Crystal	Space group	Theory	Result
Hg3ZnTe4	P-43m	r²SCAN+rVV10	B_0 45 GPa
W4B7N7S8	P-6	DFT-HSE06	calculated direct gap E_g^dir 1.89 eV; calculated energy gap including spin-orbit interaction 1.45 eV